Calculated properties

We ran LAK on MgLa2O4 (space group I4/mmm) (+0.8% biaxial strain in the (001) plane) and found that its volume per atom is 14.0 Å³ per atom.
We ran PW91 on Pb2BiTaO6 (space group P4/mmm) and found that its density of states within about 0.2 eV of the Fermi energy is 0.149 states/eV per atom.